Computed values

fcc Cu Σ5 (210)[001] symmetric tilt GB with B on an interstitial site, 1 B per 0.14 nm² of GB, tension ⊥ GB, 0 K, fixed lateral cell, 30-site bicrystal, min. lateral size 3.6 Å, GB–GB distance 12 Å by r2SCAN meta-GGA (remark: not checked against measurements; usually a few % past an instability) -> theoretical tensile strength (peak normal stress) 21.6 GPa
complex of one nitrogen vacancy and 2 hydrogen atoms near the interface of Al2SiO5 on GaN(0001), 1.5 Å into the GaN from its (0001) gallium-face interface with Al2SiO5 (interface 1) by HISS (remark: one site in one model; its depth differs with its charge; not checked against measurements) -> energy required to remove 2 H as free atoms, with the charge staying at 0 4.76 eV, energy required to remove 2 H as free atoms, with the charge staying at -1 4.53 eV, Eb relative to 2 isolated H atoms (Eb > 0 if bound), EF at the conduction band minimum of GaN 4.53 eV
Pt(MeCp)Me3 adsorbed on bare Si(100), with buckled dimers (p(2×2)), coverage 0.85 per nm², intact by r2SCAN+rVV10 (remark: partly dissociated, with a bond stretched by over 18%; at best metastable, as a reacted form is lower in r2SCAN+rVV10) -> net charge of the adsorbed species by Bader partitioning -1.30 e
indium gallium oxide (amorphous, 1 In per 5 Ga), O atom (bonded to 2 In and 1 Ga; 3.83 Å from the defect) at an O vacancy (charge +2; the missing O was bonded to 1 In and 2 Ga; nearest metals Ga at 2.2 Å, Ga at 2.4 Å, Ga at 2.8 Å, Ga at 2.8 Å and In at 2.9 Å) by HSE06 on r2SCAN geometries (remark: such values missed their lab check; a learned potential made the glass) -> NQCC C_Q for ¹⁷O 5.43 MHz
hydroxylated monoclinic HfO2(-111), with 2.3 terminal OH and 2.3 bridging OH per nm², band of the bend of OH bonded to two Hf (mixed with the symmetric Hf-O stretch of OH bonded to two Hf; antisymmetric Hf-O stretch of O bonded to four Hf; the 7th highest in wavenumber of 7 such; one mode per cell) at the reacting site before the step O-H* + O-Hf(OH)3* → (O)2Hf(OH)2* + H2O (earlier: HfCl4 binds at O-H and loses Cl as HCl, then H2O replaces the grafted group's Cl with OH, releasing HCl (three times)), 1.3 nm² cell by DFT (PBEsol) (remark: not checked against measurements; less sure, as it couples to atoms that were held) -> IR intensity per cell with the field normal to the surface 0.3 km/mol
adsorbate-free GaP(110), etch step (*F)(*PH)GaF2 → the surface without it + GaF3(g) (GaF3 leaving; once the site has reacted with 3 HF), surface area of 1.25 nm² per cell by r2SCAN+rVV10 (remark: not checked against measurements) -> overall reaction energy to the desorbed products 2.21 eV, desorption energy of the product molecule 2.15 eV
bare amorphous Al2O3, one impact of a neutral 15 eV Ar atom, incident along the normal, aimed at a point 0.1 Å from the highest Al atom, on a line that passes 0.10 Å from Al 0.5 Å below the top and 1.69 Å from O at the top, slab at 0 K by r2SCAN molecular dynamics (remark: one trajectory, not a mean; a learned potential made the glass) -> maximum depth d_max of Ar below the topmost host atom (negative above it) -0.83 Å, r_min(projectile–Al) over the trajectory 1.59 Å, r_min(projectile–O) over the trajectory 2.14 Å
pristine wurtzite ZnO(10-10), surface O atom (bonded to H and 3 Zn; 0.1 Å below the adsorbate-free surface's top heavy atom) beside reacted acetylacetone (enol) (split into C5H7O2 (on Zn) and H (on O)), areal coverage of 0.75 per square nanometer by HSE06 ΔSCF on r2SCAN+rVV10 geometries (remark: other products may be lower) -> EB(O 1s) (adsorbate-free surface E_vac = 0, calibrated to one experimental line) 537.50 eV, O 1s relative binding energy (substrate line set to zero) 2.13 eV
TiO2 [P42/mnm], (111) cleavage, rutile-type, corrugated cut interlocking by 0.24 Å, O-terminated on both sides by r2SCAN meta-GGA (remark: this cut was chosen for its relaxed work, and a flat one may break fewer bonds) -> decohesion energy without relaxation at a separation of 1.05 Å beyond the equilibrium interplanar spacing 3.465 J m⁻², decohesion energy without relaxation at a separation of 1.4 Å beyond the equilibrium interplanar spacing 4.384 J m⁻², decohesion energy without relaxation at a separation of 1.9 Å beyond the equilibrium interplanar spacing 5.235 J m⁻², decohesion energy without relaxation at a separation of 2.6 Å beyond the equilibrium interplanar spacing 5.842 J m⁻², decohesion energy without relaxation at a separation of 3.6 Å beyond the equilibrium interplanar spacing 6.144 J m⁻²
H interstitial near the interfaces of a HfO2/SiO2/Si(110) gate stack, 3.4 Å into the Si from interface 1, the upper (110) face of Si against SiO2, bonded to 2 Si at charge +1, bonded to 1 Si at charge -1, Fermi level at the VBM of Si, against H2 molecules by HSE06 hybrid DFT (remark: one site in one model; not checked against measurements) -> E^f (q = +1) 0.76 eV, E^f (q = 0) 1.65 eV
pristine Ir(111), band of the C-H stretch of CH3 bonded to O (the highest in wavenumber of 3 such; one mode per cell) at the reacting site before the step OMe* + H* → MeOH (earlier: MeOH dissociates at a bond to H), in-plane cell area of 1.0 nm² by DFT (PBEsol) (remark: not checked against measurements) -> IR intensity per cell with the field normal to the surface 11 km/mol
gas-phase dissociation YCl2(NHtBu) → YCl(NHtBu) + Cl by CCSD(T)//ωB97X-D3(BJ) (remark: not checked against measurements) -> ΔE_diss(0 K) 5.38 eV
ligand redistribution Pt(CH3)Cl(CO)2(g) + Al(CH3)3(g) → Pt(CH3)2(CO)2(g) + Al(CH3)2Cl(g) by transition-state theory with Eckart tunneling on ωB97M-V//ωB97X-D3(BJ) (remark: not checked against measurements; overstated, as the saddle lies below the reactants) -> log10(k∞/cm³ molecule⁻¹ s⁻¹) at 100 °C -13.6, log10(k∞/cm³ molecule⁻¹ s⁻¹) at 200 °C -14.0, log10(k∞/cm³ molecule⁻¹ s⁻¹) at 300 °C -14.2, log10(k∞/cm³ molecule⁻¹ s⁻¹) at 400 °C -14.4
Ga2O3 in the amorphous state, O atom (bonded to 3 Ga; 3.17 Å from the defect) at an O vacancy (charge 0; the missing O was bonded to 3 Ga; nearest metals Ga at 1.6 Å, Ga at 1.8 Å, Ga at 2.1 Å, Ga at 3.1 Å and Ga at 3.3 Å) by HSE06 on r2SCAN geometries (remark: such values missed their lab check; a learned potential made the glass; the sign means little, as η is near 1) -> NQCC C_Q for ¹⁷O 4.92 MHz
first intermediate on the reaction profile for Si-O bond breaking in water with HF as the etchant (SiO2 represented by the Si(OH)2F-OSi(OH)3 cluster), 4 further explicit waters, etchant at 1 mol/L, associative path; at this point: adduct by B3LYP-D4/C-PCM -> Si–O(leaving group) distance 1.654 Å
TaP [I41md], unsupported (001) film with a thickness of 0.57 nm, made, non-symmetric slab, 4 layers of atoms, tantalum-terminated upper face decorated with ordered chlorine adatoms (9 nm⁻²), at 300 K, current parallel to the more resistive <100> axis in the film plane by RPBE on rescaled r2SCAN geometries (remark: not checked against measurements) -> width-normalized ballistic conductance 2.78 G₀/nm, ballistic conductance normalised to cross-sectional area 0.375 ×10¹⁵ S/m², specific ballistic conductance (G/A) divided by its bulk value 7.44, fraction of bulk conductivity at the same constant scattering time 4.03
a-In–Ga–Zn–O with cation ratio In:Ga:Zn = 5:1:6, O atom (neighbours Zn at 2.03 Å (which has 4 O), In at 2.14 Å (3 O), In at 2.17 Å (5 O), In at 2.21 Å (6 O); 3.26 Å from the defect) at an O vacancy with one H 2.7 Å away (charge 0; as H on metal; the missing O was bonded to 2 In and 2 Zn; the metals nearest to the vacant site are In at 2.0 Å, Zn at 2.0 Å, In at 2.2 Å, Zn at 2.7 Å and Ga at 3.6 Å) by LAK on r2SCAN geometries (remark: a learned potential made the glass; this form is never the stable one in HSE06) -> s contribution to the local spin moment in the PAW sphere 0.005 electrons, p-orbital spin population in the atom's PAW sphere 0.047 electrons
cubic Y2O3 [Ia-3], Ni on Y's site, on the Y site with 6 O neighbours at a mean 2.28 Å, net spin 1 μB at charge +2 and 0 μB at charge +1, in a metastable form at charge +2 by DD-r2SCAN (remark: the same atoms are lower as another defect; such values missed their lab check) -> vertical emission energy for radiative capture of an electron by the defect in charge state +2 4.73 eV, vertical defect-to-conduction-band transition energy, initial charge +1 6.60 eV
Ge:Cd (Fd-3m, [Cd] = 6.8×10²⁰ cm⁻³, 1.56% of Ge sites), periodic neutral impurities, r2SCAN lattice of the undoped host, spin-orbit coupling neglected, conduction band minimum taken at the L point by r2SCAN meta-GGA (remark: the same calculation in HSE06 missed its lab check; the band is ill-defined at some k-points; the Fermi level is uncertain) -> optical band gap widening 0.662 eV
indium gallium oxide (amorphous, 1 In per 1 Ga), O atom (bonded to 4 In; 2.91 Å from the defect) at an O vacancy with one H 2.6 Å away (charge -1; as H on metal; the missing O was bonded to 2 In and 1 Ga; the metals nearest to the vacant site are Ga at 1.6 Å, In at 1.9 Å, In at 2.0 Å, Ga at 3.6 Å and In at 3.7 Å) by LAK on r2SCAN geometries (remark: such values missed their lab check; a learned potential made the glass; metals trap two of the electrons, and in HSE06 such forms are almost never as stable as charge +1) -> NQCC C_Q for ¹⁷O -3.48 MHz
N-doped amorphous Ga-Zn-O (one N_O, Ga:Zn = 1:2), O site, first coordination shell in the undefected structure: 2 Ga (1.86, 1.88 Å) + 1 Zn (1.96 Å) by HSE06 hybrid DFT (remark: a learned potential made the glass; not checked against measurements, and a related check on crystals missed; one site in one model) -> O vacancy filling energy relative to ½N2 (q = 0 empty, q = -1 filled, EF at the CBM, negative if exothermic) -0.88 eV, O vacancy filling energy relative to ½N2 (q = +2 empty, q = -1 filled, EF at the CBM, negative if exothermic) -1.94 eV
gas-phase dissociative electron attachment e⁻ + YCl2(NEt2) → YCl2⁻ + NEt2 by B2GP-PLYP-D3(BJ)//ωB97X-D3(BJ) (remark: not checked against measurements) -> Eth (thermochemical, 0 K) 2.33 eV
amorphous In-Ga oxide (In:Ga = 1:2), O atom (bonded to 1 In and 2 Ga; 3.65 Å from the defect) at an O vacancy (charge +2; the missing O was bonded to 2 In and 1 Ga; nearest metals Ga at 2.0 Å, In at 2.1 Å, In at 2.5 Å, In at 3.0 Å and In at 3.2 Å) by LAK on r2SCAN geometries (remark: such values missed their lab check; a learned potential made the glass) -> NQCC C_Q for ¹⁷O 6.52 MHz
the reaction N2H4* → 2 NH2* on Rh(111) precovered with 2.5 Me-amd per nm², 1.57 nm² cell, Me-amd: N,N'-dimethylacetamidinate by harmonic transition-state theory on r2SCAN+rVV10//rev-vdW-DF2 (remark: the same calculation in rev-vdW-DF2 missed its lab check on clean surfaces' barriers; the slab's lower magnetic state isn't used) -> log10 of the rate constant of the forward reaction in s⁻¹ at 200 °C 7.2, log10 of the rate constant of the forward reaction in s⁻¹ at 300 °C 8.2, log10 of the rate constant of the forward reaction in s⁻¹ at 400 °C 8.8, base-10 logarithm of the per-site reverse rate constant in s⁻¹ at 300 °C and unit coverages -5.0
second intermediate in the aqueous oxidation of the Si-Si bond of SiH3-SiH3 (a cluster model of silicon) by HO2⁻, no further explicit waters, etchant at 1 mol/L, multistep oxidation; at this point: adduct by ωB97M-V/SMD//B3LYP-D4 -> Wiberg bond index of the Si–Si bond to the leaving group 0.91, net atomic charge of the silicon centre from intrinsic atomic orbitals 0.57 e, IAO atomic charge on the departing Si atom 0.30 e, Si-O Wiberg bond order (new bond) 0.38
amorphous In-Ga-Zn oxide (In:Ga:Zn = 2:3:1), In atom (bonded to 5 O and 1 H; to 6 O without the defect; 2.31 Å from the defect) at an O vacancy holding one H (charge +1; as H on metal; the missing O was bonded to 2 In and 2 Ga; nearest metals Ga at 1.9 Å, In at 2.3 Å, Ga at 2.5 Å, In at 2.8 Å and Ga at 3.6 Å) by HSE06 on r2SCAN geometries (remark: such values missed their lab check, which had only other elements; a learned potential made the glass; the sign means little, as η is near 1) -> nuclear quadrupole interaction constant C_Q(¹¹⁵In) 175 MHz
ZrO2 [Pca21], polar orthorhombic structure, axes b < c < a, in tension along [010], other stresses relaxed by r2SCAN meta-GGA -> transverse strain ε⊥ orthogonal to [100] and the load under an applied tensile strain of 13.8% -3.1 %, transverse strain ε⊥ orthogonal to [100] and the load under an applied tensile strain of 15% -3.1 %, transverse strain ε⊥ orthogonal to [100] and the load under an applied tensile strain of 16.2% -2.9 %, transverse strain ε⊥ orthogonal to [100] and the load under an applied tensile strain of 17.5% -2.3 %
magnesium incorporated substitutionally at one site in the highest atomic plane of the stepped ruthenium (10-15) surface by rev-vdW-DF2 (remark: this method missed its lab check on pure metals) -> formation energy of substitutional Mg on the Ru site (referenced to the elemental solids) -1.48 eV, energy of segregation from the corresponding site 3.9 Å deep to this site (negative if favorable) -1.95 eV
interstitial O atom in the vicinity of the a-Al2O3/a-SiO2 interface, a-Al2O3 side, 2.0 Å from interface 1, nearest neighbors 1 Al and 1 O (q = +1), 3 Al (q = -2) by r2SCAN meta-GGA (remark: one site in one model; one charge is only metastable; the glass itself may hold the carrier; includes a wider rearrangement of the stack; not converged with the cell's size; the same calculation in HSE06 missed its lab check) -> defect level (+1/0) above EV of a-Al2O3 -0.23 eV
surface reaction CHCHCHCHCHCH_ads → CHCHCHCHCHC_ads + H_ads on single-crystal Pt(111) by harmonic transition-state theory on optB88-vdW//rev-vdW-DF2 (remark: the same calculation in rev-vdW-DF2 missed its lab check on barriers) -> log10 of the rate constant of the forward reaction in s⁻¹ at 200 °C 5.8, log10 of the rate constant of the forward reaction in s⁻¹ at 300 °C 7.1, log10 of the rate constant of the forward reaction in s⁻¹ at 400 °C 8.0, base-10 logarithm of the per-site reverse rate constant in s⁻¹ at 300 °C and unit coverages 5.7
(101) surface of α-cristobalite SiO2 with 4.9 Q³ silanols/nm², band of the bend of OH bonded to Hf and Si (one mode per cell) at the reacting site after the step Ge-O-H* + HfCl4 → Ge-O-HfCl3* + HCl (earlier: GeCl4 binds at O-H and loses Cl as HCl, then H2O replaces the grafted group's Cl with OH, releasing HCl (three times)), in-plane cell area of 1.6 nm² by DFT (PBEsol) (remark: not checked against measurements; the product may have lower forms; rough, from few k-points) -> IR intensity per cell summed over both in-plane directions 97 km/mol
β-Si3N4(10-10) surface terminated with 4.5 NH2 and 4.5 NH per nm², band of the N-H stretch of NH bonded to two Si (2 modes per cell) at the reacting site after the step N-H* + HfCl4 → N-HfCl3* + HCl, in-plane cell area of 1.3 nm² by DFT (PBEsol) (remark: such values missed their lab check in r2SCAN+rVV10; the product may have lower forms) -> intensity-weighted mean harmonic frequency 3439 cm^-1